At the HSE06 level, TiCu2Ag2Te4 in I-42m shows a lattice constant a of 6.115 Å, a c of 13.05 Å, a crystallographic density Dx of 6.134 g cm⁻³, a mean nearest-neighbour (NN) spacing of 2.642 Å, a shortest bond length from Ti to its first coordination sphere of 2.635 Å and a longest Ti–neighbour distance in the first coordination sphere of 2.635 Å.

According to r²SCAN, Al2ScN3 in Imm2 has a lattice constant a of 3.190 Å, a cell parameter along the b axis of 9.691 Å, a c of 4.527 Å, a crystallographic density Dx of 3.345 g cm⁻³ and a mean nearest-neighbour (NN) spacing of 1.924 Å.